When the Σ41 (540)[001] symmetric tilt grain boundary in fcc Au is calculated with PBEsol+SOC + Landauer transport (remark: the same calculation in r2SCAN missed its lab check; may depend on the cell's size), the resistance-area product is 0.112 fΩ m², the mean electron reflectance is 9.09 % and the area-normalized Landauer conductance is 0.8144 ×10¹⁵ S/m². When adsorbed CHNH₂ on Al-terminated Ni₂Al₃(10-11) is calculated with optB88-vdW//rev-vdW-DF2 (remark: the same calculation in rev-vdW-DF2 missed its lab check), the reaction energy to form it from the gases CH₄, NH₃ and H₂ is 0.42 eV. We ran LDA on r²SCAN+rVV10 geometries on Sc replacing Ti at the 180° (100) DW in tetragonal-phase BaTiO₃ (pseudomorphic to SrTiO₃, q = -1, defect coordinates (0.5, 0.5, 0.5) referred to the non-polar parent structure, defect coverage of one per 65 Å² of wall) (remark: not checked against measurements; uncorrected for its images' field, which can attract the wall) and found that its trapping energy of the defect at the domain wall, positive if attractive is 0.031 eV and its unsigned energy difference of the defect between the two domains is 0.001 eV. When substitutional N on the O site in amorphous Ga-Zn-O (Ga:Zn = 1:2) (net defect charge -1, nitrogen as nitride, bound to gallium at 1.83 Å and to three zinc atoms at 1.92, 1.96 and 1.99 Å) is calculated with DFT (r2SCAN) (remark: a learned potential made the glass), the wavenumber of the highest harmonic normal mode of the defect in a frozen host is 757 cm^-1 and the net atomic charge of that N from Bader analysis is -1.56 e. We ran DFT-PBEsol on the band of the scissor of CH2 bonded to C and Zn (one mode per cell) at the reacting site after the step O-H* + ZnEt2 → O-ZnEt* + C2H6 on hydroxylated m-HfO₂(-111) with 2.3 terminal and 2.3 bridging OH groups per nm² (1.3 nm² supercell) (remark: not checked against measurements; the product may have lower forms) and found that its surface-normal component of the infrared intensity per cell is 1.9 km/mol. We ran r²SCAN+rVV10 on rev-vdW-DF2 geometries on an ordered monolayer of the carboxylic acid C12H24O3 (R-COOH → RCOO* + ½ H2, R = 11-hydroxyundecyl) on bare Ir(111) surface (surface density 4.49 molecules per nm², 2 in each cell) (remark: not checked against measurements) and found that its Φ_bare is 5.64 eV. We ran rev-vdW-DF2//r²SCAN+rVV10 on the reaction O-H* + O-AlMe(OiPr)* → (O)2Al(OiPr)* + CH4 (later ligand exchange; following O-H* + AlMe2(OiPr) → O-AlMe(OiPr)* + CH4; the grafted Al is bonded to one O and one OH of the surface) on Si(100)-(2×1) with one Si–OH and one Si–H on every dimer (same-side OH ordering along the row) (1.18 nm² surface cell) (remark: r2SCAN+rVV10 missed its lab check on barriers) and found that its reaction barrier is 0.79 eV and its ΔE‡_rev, largest minimum-to-saddle increase is 1.26 eV. We ran rev-vdW-DF2 on MoF₆ adsorbed on Mo(321) with an Si precoverage of 5.4 nm⁻² (1.11 nm² surface supercell) and found that its net charge of the adsorbed species by Bader analysis is -1.43 e, its ΔΦ_ads is 0.98 eV and its upper end of the adsorbate's harmonic vibrational spectrum is 673 cm^-1.